Computed values

Formula; Space group; Method; Result; experiment
Mo3Fe4Si4; Immm, no. 71; r2SCAN; calculated band gap 0.00 eV; -
RbTiCdAs2; Cccm, no. 66; r2SCAN; calculated band gap 0.27 eV; -
SiP2N4S; Pc, no. 7; r2SCAN+rVV10; formation energy -0.63 eV/atom; -
NdPd3H4; P4mm, no. 99; r2SCAN+rVV10; formation energy -0.34 eV/atom; -
ScZrN; R-3m, no. 166; r2SCAN; volume 15.6 Å³/atom; -
Ge2SiP4; Pnma; r2SCAN+rVV10; calculated least direct gap 0.90 eV; -
Ba5Nb5O14; P2/m, no. 10; r2SCAN; volume 14.3 Å³/atom; -
antifluorite dimagnesium silicide; -; HSE06; calculated least direct gap 2.54 eV; smallest direct gap 2.17 eV